First-principles data

When an O atom (neighbours Zn at 2.03 Å (which has 5 O), In at 2.04 Å (4 O), In at 2.13 Å (5 O); 2.52 Å from the defect) at an O vacancy (charge +2; the missing O was bonded to 3 In; nearest metals In at 2.2 Å, In at 2.3 Å, In at 2.6 Å, Ga at 3.3 Å and Zn at 3.7 Å) in low-density amorphous InGaZnO₄ (4.75 g/cm³) is calculated with LAK with a full core hole on r2SCAN geometries (remark: such values missed their lab check; a learned potential made the glass; includes a lasting rearrangement of the glass), the shift in the O K-edge absorption threshold with respect to the same atom without the defect is -1.11 eV and the shift in the center of gravity of the O K-edge absorption relative to the same atom without the defect is -0.15 eV.